Formula & Space group & System & Functional & Remark & Calculated band gap [eV] \\
\hline
LaNi2Zn5 & Immm & (010) surface, 7.2 Å film & BLYP & - & 0.00 \\
Al2 Ga3 P3 Sb2 & R3m & (11-20) surface plane, film thickness 4.0 Å & HISS+SOC & - & 2.59 \\
Cl3 Ga1 & - & ultrathin sheet & GW (G0W0@PBEsol) & - & 7.24 \\
Mn1 Ta1 Ti1 & - & thin film exposing the (110) face, about 11 Å thick, with hafnium in place of the outermost manganese & DFT-PBEsol & - & 0.00 \\
Co1 Ge1 Ni2 Pt1 Si1 & Imm2 & - & DFT-HSE06 & - & 0.00 \\
B1 Ca2 F1 N2 & Pnma & (001) surface plane, film thickness 14.9 Å & DFT-HSE06 & - & 3.50 \\
Na2 Se4 Ta1 V1 & P-6m2 & (11-20) surface plane, film thickness 5.2 Å & DFT-PBEsol & - & 0.00 \\
Mg1 Rb2 Se4 Zn2 & C2/m & - & OFR2 & - & 2.13 \\
Ni1 Pt3 & I4/mmm & - & DFT-HSE06 & - & 0.00 \\
Ca3 In4 Ni4 & I-43m & - & DFT-HSE06 & - & 0.00 \\
Zn2Si2AsP3 & C2 & - & GW (G0W0@HSE06) & - & 2.04 \\
K1 Li1 Na1 Ni1 O2 & I-4m2 & - & HISS & doubtful & 3.86 \\
Ga1 Ru2 V1 & Fm-3m & (110) surface plane, film thickness 6.3 Å & DFT-HSE06 & - & 0.00 \\
Al5 Pt1 Ti1 & P4/mmm & - & HSEsol & - & 0.00 \\
Mg1 Ru5 Y6 & Immm & - & mBEEF & - & 0.00 \\
Ba7 Ca1 Sr4 & P-3m1 & (10-10) surface plane, film thickness 17.5 Å & DFT (LDA) & - & 0.00 \\